DFT results

At the PBEsol+U level, SrBaZr2O6 [Amm2] (remark: doubtful) shows a harmonic average of the effective mass of holes over crystal directions of 1.303 m₀.

According to GGA-PBE, Ba2ZrTiO6 [P4/mmm] (-3% (110) biaxial strain) (remark: doubtful) has a harmonic average of the effective mass of holes over crystal directions of 1.287 m₀.